Within transition-state theory on rev-vdW-DF2//r2SCAN+rVV10 (no better than guessing on published processes), the initial uptake of dicarbonyl(cyclopentadienyl)(ethyl)ruthenium with no inhibitor on bare Ru(0001) surface relative to amorphous TiO$_2$ with 4.1 OH nm⁻² (10 Pa precursor partial pressure) (remark: this method missed its lab check on sticking probabilities; first steps on ideal surfaces, not a film's selectivity; one patch of a glass that a learned potential made; this approach missed its lab check on selectivity; uptake on Ru(0001) may be too high) is found to have a log10 of the relative uptake rate on Ru(0001) versus TiO$_2$ at 150 °C of 7.9, a log10 of the relative uptake rate on Ru(0001) versus TiO$_2$ at 250 °C of 7.5 and a log10 of the relative uptake rate on Ru(0001) versus TiO$_2$ at 350 °C of 7.1.